Computed values

Within r2SCAN, a Zn atom (bonded to 5 O; 2.60 Å from the defect) at interstitial H (charge +1; as a hydroxyl; nearest metals Zn at 2.5 Å, Zn at 2.6 Å, In at 2.7 Å, Zn at 2.9 Å and Zn at 3.0 Å) in InGaZnO<sub>4</sub> (amorphous, quench rate = 3 K/ps) (remark: such values missed their lab check; a learned potential made the glass) is found to have a nuclear quadrupole coupling constant C_Q of ⁶⁷Zn of 7.3 MHz and a quadrupolar asymmetry of 0.60.